First-principles data

r2SCAN+rVV10 predicts that Rb5AtCl4 (C2/m) has a m*h,b of 0.59 m₀.

DFT-r2SCAN predicts that BaMgAuGa2 (Imm2) has a shear modulus μ of 28.3 GPa, a Young modulus of 72.3 GPa, a Poisson coefficient of 0.28, a mass per unit volume of 6.99 g/cm3, a hydrostatic bulk modulus of 54.7 GPa and an elastic anisotropy index Aᵁ of 0.37.